Calculated properties

r²SCAN run on CoAgCu (C2/m), neutral Cu-on-Co antisite defect (CuCo), 36-atom cell, from the pure elements finished: defect formation enthalpy ΔHf = -0.23 eV